compound & space group & method & remark & ratio of bulk to shear moduli (K/G) & compressional wave velocity [km s⁻¹] & transverse elastic wave velocity v$_t$ [km s⁻¹] & v$_m$ [km s⁻¹] & θ$_D$ [K] & κ$_{ph}$,min [W/mK] \\
\hline
Ca$_5$GeSi$_2$ & #140 & DFT (r2SCAN) & metallic, and in good metals electrons carry most of the heat & 1.38 & 5.76 & 3.50 & 3.87 & 383 & 0.79 \\
Sr$_2$Ir$_5$Si$_4$ (strontium iridium silicide) & #69 & DFT (r2SCAN) & metallic, and in good metals electrons carry most of the heat & 2.05 & 4.82 & 2.62 & 2.92 & 332 & 0.81 \\
Zn3V2TeO10 & P21/c & DFT (r2SCAN) & - & 2.76 & 4.81 & 2.38 & 2.67 & 333 & 0.94 \\
VPd15Sn4 & P4/mmm & DFT (r2SCAN) & metallic, and in good metals electrons carry most of the heat & 2.59 & 4.78 & 2.41 & 2.71 & 322 & 0.85 \\
intermetallic Ag$_3$AuIn$_8$ & #221 & DFT (r2SCAN) & metallic, and in good metals electrons carry most of the heat & 2.98 & 3.17 & 1.53 & 1.72 & 177 & 0.42 \\
intermetallic La$_2$RhIrIn$_4$ & #38 & DFT (r2SCAN) & metallic, and in good metals electrons carry most of the heat & 3.07 & 3.66 & 1.75 & 1.96 & 205 & 0.49 \\
intermetallic V$_5$Mo$_4$Cr & #123 & DFT (r2SCAN) & metallic, and in good metals electrons carry most of the heat & 3.10 & 5.94 & 2.82 & 3.17 & 392 & 1.1 \\
HfNi2Pt & P4/mmm & DFT (r2SCAN) & metallic, and in good metals electrons carry most of the heat & 2.10 & 4.89 & 2.64 & 2.95 & 366 & 0.98 \\